DFT results

We ran PBEsol on aluminum tantalate in F$\bar{4}$3m, #216 and found that its static dielectric constant ε$_{0}$ is 3.6.

We ran SevenNet-l3i5 (machine-learned potential) on IrCsSe$_{2}$ in R3m, #160 (remark: without LO-TO splitting) and found that its highest phonon wavenumber at q = 0 (without LO–TO splitting) is 186 1/cm.

We ran LDA on hafnium germanate in C222$_{1}$, #20 and found that its calculated band-gap energy is 4.49 eV.

When AuMgCsTe$_{2}$ in Cmme, #67 is calculated with r²SCAN, the electron effective mass m* is 0.40 m_0.